Calculated properties

formula & case & theory & remark & vertical charge transition level above the GaAs VBM (charge -1 → -2) [eV] & Franck-Condon shift in the final state of the -1 → -2 charge transition [eV] & vertical charge transition level above the GaAs VBM (charge -2 → -1) [eV] & Franck-Condon shift in the final state of the -2 → -1 charge transition [eV] & mass-weighted atomic displacement on charge capture or emission, ΔQ (-1/-2) [amu^½ Å] \\
\hline
V_As near the HfO2/GaAs(001) interface (Ga-terminated GaAs) & 7.6 Å from interface 1 toward the GaAs bulk, top cation-terminated (001) GaAs/HfO2 boundary, bonds to 4 Ga & HSE & one site in one model; one charge is only metastable; includes a wider rearrangement of the stack; this method missed its lab check; includes rebonding & 1.76 & 0.33 & 0.71 & 0.73 & 14.6 \\